1. zinc-blende SiGe (F-43m): PW91 volume 22.0 Å³ per atom
2. In3As2Sb (Imm2): PBE volume 31.8 Å³ per atom
3. L12 Au3Pd: PBE volume 17.4 Å³ per atom
4. GaAlLa2O6 (R-3): MACE-MPA-0+D3(BJ) (machine-learned potential) volume 11.4 Å³ per atom